Calculated properties

We ran GAM on the (110) facet of K2LiGaAs2 (Cmce) (9.6 Å film) and found that its ionization potential is 3.17 eV.
We ran DFT-r2SCAN on Zr2MgTi5Ru4 (I4/mmm) (middle pair) and found that its density of states within about 0.4 eV of the Fermi energy is 0.669 states/eV per atom and its pair binding energy (negative = bound) is -0.026 eV.
We ran WC on a substitutional tungsten impurity at the gallium site in ZB gallium monoarsenide (1 in 16) (remark: doubtful: it includes the strain energy of another functional's geometry) and found that its ΔE_sub is 3.54 eV.
We ran DFT-r2SCAN on a neutral Fe vacancy (site 6 of 6) in MnFe14Ga (Cmmm) (32-atom cell) and found that its maximum change in position of a host atom is 0.262 Å.
When Nb2Te3Se3 (Pm) is calculated with HSE06+D3(BJ) (remark: doubtful: it includes the strain energy of another functional's geometry), the enthalpy of mixing ΔH_mix from the P21/m end members NbTe3 and NbSe3 is 16.68 meV atom⁻¹.
When a substitutional magnesium impurity at the vanadium site in TiVO3 (R3c) (1 in 8) is calculated with DFT-HSE06, the theoretical largest spacing between adjacent energy levels near the Fermi level is 1.020 eV, the theoretical HOMO-LUMO gap is 1.020 eV, the cell spin magnetic moment is 3 Bohr magnetons and the largest local spin magnetic moment μ_spin is 2.324 Bohr magnetons.
When the (001) surface of ScGaO3 (C2/c) (10.6 Å film) is calculated with DFT-r2SCAN, the ionization potential is 6.58 eV.
We ran DFT-HSE06 on a substitutional bismuth impurity at the ruthenium site in KScRu2O6 (Imm2) (1 in 6) and found that its cell spin magnetic moment is 11 Bohr magnetons and its largest local spin magnetic moment μ_spin is 1.535 Bohr magnetons.